First-principles data

hydroxylated α-Al2O3(1-102) surface with 4.1 terminal and 4.1 bridging OH groups per nm², surface Al atom (bonded to 5 O, and to C of the adsorbate; 1.6 Å below the adsorbate-free surface's top heavy atom) beside reacted AlMe3 (split into C2H6Al (on Al and O) and CH3 (on Al)), adsorbate coverage of 0.82 per nm²; r2SCAN on r2SCAN+rVV10 geometries (remark: other products may be lower); Bader atomic charge q(Al) in the electronic ground state: 2.49 e; Bader charge on Al in the core-hole state, including the charge of the hole: 2.83 e
reaction Ru(acac)3* → Ru(CH3C(O)CC(CH3)O)(acac)2* + H* on Al-terminated RuAl(100) precovered with 2.5 CH3 per nm², 1.61 nm² cell, acac: acetylacetonate; RPBE//rev-vdW-DF2 (remark: any barrier to entering the layer is left out); ETS relative to the gas-phase reactant: 1.97 eV